According to B2GP-PLYP-D3(BJ)//ωB97X-D3(BJ), gaseous Si(tBu)F3 (name: (tert-butyl)trifluorosilane) (remark: not checked against measurements; the ion is at best metastable) has an E(neutral) − E(anion) at the anion's equilibrium geometry of 1.56 eV.

According to HSE06 (partly with r2SCAN force constants) + T-matrix and Boltzmann transport, a substitutional Sc impurity at the C site (Sc_{C}) in 4H-SiC (4H structure, Sc relaxed to an interstitial-like position next to the vacant hexagonal carbon site, defect charge +1, excluding scattering by free carriers, mean over crystal directions) (remark: the same calculation in r2SCAN missed its lab check on dopants that give free carriers; the defect's scattering is probably a little low; from a small supercell, whose images affect the defect strongly) has a defect density required to reduce the lattice thermal conductivity by 10% at 300 K of 3e+18 per cm³ and a defect density required to reduce the lattice thermal conductivity by 50% at 300 K of 4.9e+19 per cm³.

According to optB88-vdW//rev-vdW-DF2, adsorbed SiH₂ on the Si-terminated (011) surface of MnP-type RhSi (axis convention b < a < c) (remark: the same calculation in rev-vdW-DF2 missed its lab check) has a formation energy (reference species: SiH₄(g), H₂(g)) of -0.86 eV.

According to scalar-relativistic ωB97M-V, a free pair of neutral krypton and lutetium atoms (lowest-energy state found, with respect to the isolated atoms) (remark: not checked against measurements) has an E_int at R = 0.35 Å of 8754.3 eV, an E_int at R = 0.4 Å of 5960.2 eV, an E_int at R = 0.45 Å of 4198.8 eV, an E_int at R = 0.5 Å of 3024.8 eV, an E_int at R = 0.6 Å of 1592.8 eV and an E_int at R = 0.7 Å of 889.0 eV.

According to PBEsol, polar orthorhombic ZrO₂ (space group 29) with a cation-site Ti fraction of 12.5% (biaxially strained (+2%) (001) film, one Zr₂₈Ti₄O₆₄ special quasi-random supercell, monodomain state, direction 1 the long axis and direction 3 the polar axis, with P measured from fluorite) (remark: not checked against measurements) has a piezoelectric modulus e33 of -4.00 C/m², a piezoelectric modulus e31 of -6.52 C/m², a piezoelectric modulus e32 of -4.79 C/m², a piezoelectric modulus e15 of -0.54 C/m² and a piezoelectric modulus e24 of 0.45 C/m².

According to r2SCAN+rVV10, the reaction Mo(cht)(CO)3 → Mo(cht)(CO)2* + CO (Mo(cht)(CO)3 = tricarbonyl(cycloheptatriene)molybdenum) at a full inhibitor layer of (dimethylamino)trimethylsilane (bound by SiMe3(NMe2) + H* → SiC3H9* + C2H7N; 2.7 per nm²) on amorphous Al₂O₃ with 7.2 OH per 100 Å² of surface (A = 1.11 nm² per cell) (remark: a spectator ligand has slipped on or left its metal; one patch of a glass that a learned potential made; the slab has a lower form) has a Bader charge on the reacting O atom in the transition state of -1.46 e, a Bader charge on the reacting Mo atom in the transition state of 1.42 e and a Bader charge on the reacting C atom in the transition state of 1.16 e.

According to ωB97M-V/SMD//B3LYP-D4 with no outer waters, the aqueous conversion of [Cd(C2H4O7P2)(H2O)4]²⁻ (distorted octahedral, singlet, ligand bound by 2 phosphoryl O, protonated at alcohol O) to [Cd(C2H4O7P2)(H2O)3]²⁻ (trigonal bipyramidal, singlet, ligand bound by 2 phosphoryl O, protonated at alcohol O) (balanced by liquid water; ligand, in any protonation state: 1-hydroxyethane-1,1-diphosphonate) (remark: not checked against measurements) has a standard free energy change ΔG° at 25 °C of 2.3 kJ mol⁻¹.

At the ωB97M-V//ωB97X-D3(BJ) level, the gas-phase dissociative ionization e⁻ + AlF3(NCMe) → AlF3 + MeCN⁺ + 2 e⁻ (NCMe: acetonitrile) (remark: not checked against measurements) shows a thermodynamic threshold energy at 0 K of 13.20 eV.

According to r2SCAN, an O atom (bonded to 3 Ga; 2.73 Å from the defect) at an O vacancy holding one H (charge -1; as H on metal; the missing O was bonded to 3 Ga; nearest metals Ga at 1.6 Å, Ga at 1.6 Å, Ga at 2.1 Å, Ga at 3.3 Å and Ga at 3.4 Å) in amorphous Ga₂O₃ (remark: such values missed their lab check; a learned potential made the glass; metals trap two of the electrons, and in HSE06 such forms are almost never as stable as charge +1) has a NQCC C_Q for ¹⁷O of 5.54 MHz and a quadrupole asymmetry parameter η of 0.19.

At the r2SCAN+rVV10 level, the etch step (*Si)2SiBr2 → the surface without it + SiBr2(g) (SiBr2 leaving; once the site has reacted with 1 HBr) on Si(111) with one Br on each top Si atom (surface area of 1.15 nm² per cell) (remark: this method missed its lab check on barriers; includes the strain of a crowded layer; other bonds change too) shows a kinetic barrier of 0.92 eV, a reverse barrier from the adsorbed products of 0.55 eV and a highest overall barrier between any state and a later state, with the desorption step counted of 0.92 eV.

According to HSE06 on r2SCAN geometries, an O atom (bonded to 2 Ga and 1 Zn; 2.65 Å from the defect) at interstitial H (charge -1; as a hydroxyl; nearest metals Zn at 2.4 Å, Zn at 2.4 Å, Zn at 2.5 Å, Ga at 2.8 Å and In at 3.0 Å) in a-In–Ga–Zn–O with cation ratio In:Ga:Zn = 1:1:2 (remark: such values missed their lab check; a learned potential made the glass; it may ionize in a larger cell; metals trap two of the electrons, and in HSE06 such forms are almost never as stable as charge +1) has a NQCC C_Q for ¹⁷O of -4.19 MHz.

At the transition-state theory on rev-vdW-DF2//r2SCAN+rVV10 level, (ethylcyclopentadienyl)(pyrrolyl)ruthenium adsorbed on TiN(111) + 1 ML O (next-layer N sites) + 1/3 ML H (on O) (surface cell area 0.93 nm², p = 10 Pa) (remark: not checked against measurements) shows a log10 θ_mol,eq (fractional, non-reactive) at 250 °C of -3.4.

According to rev-vdW-DF2 on r2SCAN+rVV10 geometries, one Ne atom on free-standing pristine monolayer 1H-MoS2 (remark: r2SCAN+rVV10 missed its lab check on the few such cases measured) has an E_ads (physisorption, negative = bound) of -0.037 eV and an energy change from the free gas to the well inside the opening of 8.05 eV.

According to HSE06, a vacancy of Hf next to a vacancy of O in monoclinic HfO2 (P21/c) (charge -3, spin 1/2, on the O site with 3 Hf at a mean 2.08 Å, about C1 symmetry, nucleus: O with 2 Hf at 1.93 Å, 3.74 Å from the atom with the most spin) has an integrated p spin density inside the atomic PAW sphere of 0.005 electrons.

At the r2SCAN level, antipolar orthorhombic (Pbca) HfO2 with Zr on 50% of the cation sites, with the dopants filling adjacent cation planes in turn, normal to the polar phase's c axis (stress-free, Hf16Zr16O64 cell) shows a theoretical energy band gap (counting any defect levels) of 4.44 eV.

According to optB88-vdW//rev-vdW-DF2, the NH₂* adlayer on TiSi(210) (Si termination, b < c < a) (in-plane cell area 0.97 nm²) (remark: not checked against measurements; the surface itself rearranges; at best metastable in rev-vdW-DF2) has an average formation energy per adsorbate at a coverage of 14.4 nm⁻², relative to gas-phase NH₃ and H₂ of -0.17 eV.